r²SCAN ΔSCF predicts that Ge on Si's site next to a vacancy of O in α-quartz SiO2 in P3221 (charge +2, atom: Ge with 3 O at 1.67 to 1.69 Å, part of the defect) (remark: such values missed their lab check) has a final-state relaxation contribution to the Ge 2p BE shift (reference: Ge on the Si sublattice at charge 0) of -0.17 eV.